DFT results

tetragonal Pt1 Ru3 Y4 [P4/mmm] by r²SCAN -> reflectivity (450 nm) 38 %, reflectivity (550 nm) 45 %, reflectivity (633 nm) 52 %, reflectivity (650 nm) 53 %
orthorhombic Al2 Pd1 Y1 [Cmcm] by r²SCAN -> reflectivity (450 nm) 53 %, reflectivity (550 nm) 53 %, reflectivity (633 nm) 58 %, reflectivity (650 nm) 59 %
orthorhombic Ag1 Ca1 Si2 [Cmcm] by r²SCAN -> reflectivity (450 nm) 42 %, reflectivity (550 nm) 41 %, reflectivity (633 nm) 41 %, reflectivity (650 nm) 40 %
monoclinic S2 Ti3 Zr2 [C2/m] by r²SCAN -> reflectivity (450 nm) 53 %, reflectivity (550 nm) 53 %, reflectivity (633 nm) 56 %, reflectivity (650 nm) 56 %
Lu2Au2In [P4/mbm] by r²SCAN -> reflectivity (450 nm) 45 %, reflectivity (550 nm) 60 %, reflectivity (633 nm) 71 %, reflectivity (650 nm) 70 %
LaRhAl4Si2 [P4/mmm] by r²SCAN -> reflectivity (450 nm) 51 %, reflectivity (550 nm) 54 %, reflectivity (633 nm) 56 %, reflectivity (650 nm) 56 %
orthorhombic La2 Ru1 Sn4 [Amm2] by r²SCAN -> reflectivity (450 nm) 47 %, reflectivity (550 nm) 49 %, reflectivity (633 nm) 51 %, reflectivity (650 nm) 51 %
orthorhombic As2 Rh5 Sr1 [Immm] by r²SCAN -> reflectivity (450 nm) 54 %, reflectivity (550 nm) 57 %, reflectivity (633 nm) 58 %, reflectivity (650 nm) 59 %